Task: estimate the LDA result for GaO₄Ta (No. 65).
Answer: harmonic average of the effective mass of holes over crystal directions 1.615 mₑ

Task: estimate the SevenNet-0 (machine-learned potential) result for Mg₄OTe₃ (No. 215).
Answer: formation energy from the elements -1.21 eV atom⁻¹

Task: estimate the r²SCAN result for I₃PZn₃ (No. 6) (-2.4% strain applied along the [100] axis).
Answer: E(ε) − E(0) 3.470 meV atom⁻¹ and tension-positive uniaxial stress -1.553 GPa

Task: estimate the CAM-B3LYP result for BaBeGeO₄ (No. 8).
Answer: calculated bandgap 8.89 eV

Task: estimate the HSE06 result for AgBa₂Cd₂CuS₅ (No. 8) (+2.25% (001) biaxial strain, out-of-plane dimension fixed).
Answer: calculated direct band gap 1.872 eV, E(ε) − E(0) 8.531 meV atom⁻¹ and mean biaxial stress (tension positive) 2.402 GPa

Task: estimate the HSE12s result for AlGaY₂ (No. 123).
Answer: elastic-constant Debye temperature T_D 327.9 K

Q: What does HSE06 give for HgMg₃Te₄ (No. 215) (remark: without LO-TO splitting)?
A: The top zone-centre optical mode is 266 cm^-1.

Task: estimate the PBEsol result for Ag₃Ni₂ (No. 166).
Answer: density of electronic states g(E) within roughly 0.2 eV on either side of the Fermi level 0.809 states/eV per atom and spin polarization around the Fermi energy -34.50 %